DFT results

Pd5ZnP (space group P4/mmm), (100) surface, ending in Pd2Zn over Pd3P
functional: r²SCAN
E_vac − EF: 4.45 eV